[PET-OMAD-S (machine-learned potential)] Ti4Si3Ge in P2/m: average volume per atom = 14.5 Å^3/atom
[PET-OMAD-S (machine-learned potential)] WTiSi2C4 in P3m1, P3m1 order with 30% unlike pairs: average volume per atom = 11.6 Å^3/atom
[r2SCAN] BaAu2Al2 in P4/nmm, at 1 GPa: average volume per atom = 22.4 Å^3/atom
[BEEF-vdW] Ba2RhPdSn4 in Amm2, at 1.5 GPa: average volume per atom = 27.3 Å^3/atom
[PBEsol] Ti6AgIn in Pm-3, at 1.5 GPa: average volume per atom = 16.6 Å^3/atom
[PET-OMAD-S (machine-learned potential)] RuPt3 in P4/nmm, at 10 GPa: average volume per atom = 14.1 Å^3/atom
[SevenNet-0 (machine-learned potential)] SrRhF6 in R-3m: average volume per atom = 13.8 Å^3/atom
[r2SCAN] WIn8 in I4/mmm: average volume per atom = 23.4 Å^3/atom